Task: estimate the r²SCAN result for tetragonal magnesium scandium sulfide MgSc8S4 (I4/m, no. 87).
Answer: states at the Fermi level per eV per atom of its element (Sc 3d) 0.85 and states at the Fermi level per eV per atom of its element (S 3p) 0.048